Simulation summary

The point defect Br_O in alpha-Al2O3 (space group R-3c, No. 167) (with the pure elements as reservoirs) was studied in rev-vdW-DF2 with HSE06 band edges (remark: not checked against measurements), where its defect formation enthalpy with the Fermi energy at midgap equals 9.19 eV and its most stable charge state with the Fermi level at midgap equals 1 e.
Within rev-vdW-DF2 with HSE06 band edges, the point defect Li_Ti in anatase TiO2 (with the pure elements as reservoirs) (remark: not checked against measurements) is found to have a defect formation enthalpy with the Fermi energy at midgap of 6.98 eV and a most stable charge state with the Fermi level at midgap of -3 e.
Within r2SCAN with HSE06 band edges, the point defect Cu_i in 3C-SiC (space group F-43m, No. 216) (with the pure elements as reservoirs) (remark: a lower state may be missing; not checked against measurements) is found to have a defect formation enthalpy with the Fermi energy at midgap of 4.23 eV and a most stable charge state with the Fermi level at midgap of 1 e.
The point defect Cl_i in corundum-type Ga2O3 (with the pure elements as reservoirs) was studied in DFT-HSE06 (remark: a lower state may be missing; not checked against measurements), where its defect formation enthalpy with the Fermi energy at midgap equals 6.26 eV, its most stable charge state with the Fermi level at midgap equals 1 e, its formation energy at the VBM for charge state +3 equals 1.11 eV and its formation energy at the VBM for charge state +1 equals 3.94 eV.
The point defect O_S in 1T-HfS2 (with the pure elements as reservoirs) was studied in rev-vdW-DF2 with HSE06 band edges (remark: not checked against measurements), where its defect formation enthalpy with the Fermi energy at midgap equals -2.39 eV and its most stable charge state with the Fermi level at midgap equals 0.00 e.
The point defect Zn_Zr in m-ZrO2 (with the pure elements as reservoirs) was studied in DFT-HSE06 (remark: a hybrid suits this metal reservoir poorly; not checked against measurements), where its defect formation enthalpy with the Fermi energy at midgap equals 7.85 eV, its most stable charge state with the Fermi level at midgap equals -2 e, its formation energy at the VBM for charge state 0 equals 10.32 eV and its formation energy at the VBM for charge state -2 equals 13.12 eV.
The point defect Si_i in cubic diamond (C) (with the pure elements as reservoirs) was studied in r2SCAN with HSE06 band edges (remark: a lower state may be missing; not converged with the cell's size; not checked against measurements), where its defect formation enthalpy with the Fermi energy at midgap equals 16.14 eV and its most stable charge state with the Fermi level at midgap equals 0.00 e.
Within r2SCAN with HSE06 band edges, the point defect S_N in InAl7N8 (space group Cm, No. 8) (an ordered alloy, on the 2a site with 4 Al neighbours at a mean 1.94 Å, with the pure elements as reservoirs) (remark: not converged with the cell's size; not checked against measurements) is found to have a defect formation enthalpy with the Fermi energy at midgap of 0.82 eV and a most stable charge state with the Fermi level at midgap of 1 e.
Within r2SCAN with HSE06 band edges, the point defect Ir_Zn in ZnInGaO4 (space group R3m, No. 160) (with the pure elements as reservoirs) (remark: not checked against measurements) is found to have a defect formation enthalpy with the Fermi energy at midgap of 3.12 eV and a most stable charge state with the Fermi level at midgap of 2 e.
The point defect As_O in monoclinic HfO2 (space group P21/c, No. 14) (on the 4e site with 3 Hf + 1 O neighbours at a mean 2.19 Å, with the pure elements as reservoirs) was studied in r2SCAN with HSE06 band edges (remark: not checked against measurements), where its defect formation enthalpy with the Fermi energy at midgap equals 8.70 eV and its most stable charge state with the Fermi level at midgap equals 1 e.
Within r2SCAN with HSE06 band edges, the point defect Ir_In in c-In2O3 (on the 8a site with 6 O neighbours at a mean 2.18 Å, with the pure elements as reservoirs) (remark: a lower state may be missing; not checked against measurements) is found to have a defect formation enthalpy with the Fermi energy at midgap of 2.01 eV and a most stable charge state with the Fermi level at midgap of 2 e.
Within rev-vdW-DF2 with HSE06 band edges, the point defect Sb_Zr in zircon (ZrSiO4) (with the pure elements as reservoirs) (remark: not checked against measurements) is found to have a defect formation enthalpy with the Fermi energy at midgap of 8.16 eV and a most stable charge state with the Fermi level at midgap of -1 e.
Within r2SCAN with HSE06 band edges, the point defect Mn_Si in beta-Si3N4 (with the pure elements as reservoirs) (remark: not checked against measurements) is found to have a defect formation enthalpy with the Fermi energy at midgap of 2.94 eV and a most stable charge state with the Fermi level at midgap of -1 e.
The point defect Mn_i in rock-salt MgO (with the pure elements as reservoirs) was studied in rev-vdW-DF2 with HSE06 band edges (remark: a lower state may be missing; not checked against measurements), where its defect formation enthalpy with the Fermi energy at midgap equals 8.53 eV and its most stable charge state with the Fermi level at midgap equals 1 e.
Within DFT-HSE06, the point defect Cu_i in cubic InAs (space group F-43m, No. 216) (with the pure elements as reservoirs) (remark: a lower state may be missing; not checked against measurements) is found to have a defect formation enthalpy with the Fermi energy at midgap of 0.58 eV, a most stable charge state with the Fermi level at midgap of 1 e and a formation energy at the VBM for charge state +1 of 0.37 eV.
The point defect Zn_Zr in HfZrO4 (space group P-1, No. 2) (an ordered alloy, with the pure elements as reservoirs) was studied in r2SCAN with HSE06 band edges (remark: not checked against measurements), where its defect formation enthalpy with the Fermi energy at midgap equals 7.66 eV and its most stable charge state with the Fermi level at midgap equals -2 e.
Si on O's site in Cu2O (space group Pn-3m) (with the pure elements as reservoirs) was studied in rev-vdW-DF2 with HSE06 band edges (remark: not checked against measurements), where its defect formation enthalpy with the Fermi energy at midgap equals 3.39 eV and its most stable charge state with the Fermi level at midgap equals 0.00 e.
The point defect Cl_Sb in zinc-blende AlSb (with the pure elements as reservoirs) was studied in rev-vdW-DF2 with HSE06 band edges (remark: not checked against measurements), where its defect formation enthalpy with the Fermi energy at midgap equals 0.31 eV and its most stable charge state with the Fermi level at midgap equals 0.00 e.
Within r2SCAN with HSE06 band edges, the point defect Sn_Al in rhombohedral perovskite LaAlO3 (with the pure elements as reservoirs) (remark: not checked against measurements) is found to have a defect formation enthalpy with the Fermi energy at midgap of 4.98 eV and a most stable charge state with the Fermi level at midgap of 1 e.
Within DFT-HSE06, the point defect Bi_In in cubic InP (space group F-43m, No. 216) (with the pure elements as reservoirs) (remark: not checked against measurements) is found to have a defect formation enthalpy with the Fermi energy at midgap of 2.10 eV, a most stable charge state with the Fermi level at midgap of 1 e, a formation energy at the VBM for charge state +2 of 1.08 eV, a formation energy at the VBM for charge state +1 of 1.39 eV and a formation energy at the VBM for charge state 0 of 2.18 eV.
The point defect La_Sb in alpha-Sb2Te3 (with the pure elements as reservoirs) was studied in rev-vdW-DF2 with HSE06 band edges (remark: an unsure finite-size correction; not checked against measurements), where its defect formation enthalpy with the Fermi energy at midgap equals -3.06 eV and its most stable charge state with the Fermi level at midgap equals 0.00 e.
Interstitial W in zinc-blende AlP (space group F-43m) (with the pure elements as reservoirs) was studied in rev-vdW-DF2 with HSE06 band edges (remark: a lower state may be missing; not checked against measurements), where its defect formation enthalpy with the Fermi energy at midgap equals 3.94 eV and its most stable charge state with the Fermi level at midgap equals 1 e.
Within rev-vdW-DF2 with HSE06 band edges, the point defect Au_i in molybdenite (MoS2) (space group P63/mmc, No. 194) (with the pure elements as reservoirs) (remark: a lower state may be missing; not checked against measurements) is found to have a defect formation enthalpy with the Fermi energy at midgap of 2.64 eV and a most stable charge state with the Fermi level at midgap of 1 e.
Within rev-vdW-DF2 with HSE06 band edges, Ru on Ga's site in zinc-blende GaSb (space group F-43m) (with the pure elements as reservoirs) (remark: an unsure finite-size correction; not checked against measurements) is found to have a defect formation enthalpy with the Fermi energy at midgap of 1.99 eV and a most stable charge state with the Fermi level at midgap of 0.00 e.
Within r2SCAN with HSE06 band edges, the point defect P_Si in β-MoSi2 (with the pure elements as reservoirs) (remark: an unsure finite-size correction; not checked against measurements) is found to have a defect formation enthalpy with the Fermi energy at midgap of 0.93 eV and a most stable charge state with the Fermi level at midgap of 1 e.
Zr on Nb's site in B-Nb2O5 (space group C2/c) (with the pure elements as reservoirs) was studied in DFT-HSE06 (remark: a hybrid suits this metal reservoir poorly; not checked against measurements), where its defect formation enthalpy with the Fermi energy at midgap equals -0.71 eV, its most stable charge state with the Fermi level at midgap equals -1 e and its formation energy at the VBM for charge state -1 equals 1.38 eV.
Within r2SCAN with HSE06 band edges, the point defect Fe_i in BN (space group F-43m, No. 216) (with the pure elements as reservoirs) (remark: a lower state may be missing; not checked against measurements) is found to have a defect formation enthalpy with the Fermi energy at midgap of 12.96 eV and a most stable charge state with the Fermi level at midgap of 1 e.
Within r2SCAN with HSE06 band edges, the point defect F_i in ceria (CeO2) (with the pure elements as reservoirs) (remark: a lower state may be missing; not checked against measurements) is found to have a defect formation enthalpy with the Fermi energy at midgap of -1.35 eV and a most stable charge state with the Fermi level at midgap of -1 e.
The point defect B_Se in GeAsSe (space group Pnna, No. 52) (with the pure elements as reservoirs) was studied in rev-vdW-DF2 with HSE06 band edges (remark: not checked against measurements), where its defect formation enthalpy with the Fermi energy at midgap equals 3.01 eV and its most stable charge state with the Fermi level at midgap equals 0.00 e.
Within DFT-HSE06, Bi on Pb's site in Pb2ZrTiO6 (space group R3m) (on the 3a site with 9 O neighbours at a mean 2.77 Å, with the pure elements as reservoirs) (remark: a lower state may be missing; not checked against measurements) is found to have a defect formation enthalpy with the Fermi energy at midgap of 0.28 eV, a most stable charge state with the Fermi level at midgap of 1 e and a formation energy at the VBM for charge state +1 of -1.68 eV.
Within r2SCAN with HSE06 band edges, the point defect Mo_Al in YAG (Y3Al5O12) (on the 16a site with 6 O neighbours at a mean 1.92 Å, with the pure elements as reservoirs) (remark: not checked against measurements) is found to have a defect formation enthalpy with the Fermi energy at midgap of 4.07 eV and a most stable charge state with the Fermi level at midgap of 1 e.
Within r2SCAN with HSE06 band edges, the point defect Re_Sc in ScAl7N8 (space group Cm, No. 8) (an ordered alloy, with the pure elements as reservoirs) (remark: not checked against measurements) is found to have a defect formation enthalpy with the Fermi energy at midgap of 6.01 eV and a most stable charge state with the Fermi level at midgap of 2 e.